- Cd2Zn in Fm-3m, no. 225: r²SCAN net magnetization 0.00 μ_B/atom
- Ba4Si3Br2 in P21/c, no. 14: r2SCAN+rVV10 formation energy per atom -1.24 eV per atom
- Ca4Mo3O10 in I4/mmm, no. 139: r²SCAN largest atom-resolved magnetic moment 0.76 Bohr magnetons, magnetization 0.00 T, absolute DOS spin polarization at E_F 0.00 %
- Mn5GeB2 in I4/mcm: r²SCAN G-modulus 111 GPa, E-modulus 257 GPa
- Mn3FeGe2 in Ibam, no. 72: r²SCAN average volume per atom 14.6 Å3/atom
- Ga3TiN4 in Pm-3m, no. 221: r²SCAN average volume per atom 9.7 Å3/atom
- Fe13Co3 in P4/mmm, (110) surface: r²SCAN E_surf 2.62 J m⁻²
- RuSi4P4 in P1: r2SCAN+rVV10 density ρ 3.72 g/cm³, energy relative to competing phases -85 meV/atom, cohesive energy 4.88 eV per atom